barium cerium chloride BaCeCl₆ (C2/m, No. 12) by r2SCAN+rVV10 → Ba 5p electron count per atom (filled states) 6.0, band center ε_5p − E_VBM of occupied Ba states -11.08 eV, Ce 5d electron count per atom (filled states) 2.0, Ce 4f electron count per atom (filled states) 1.0, band center ε_4f − E_VBM of occupied Ce states -0.83 eV, Cl 3p electron count per atom (filled states) 5.5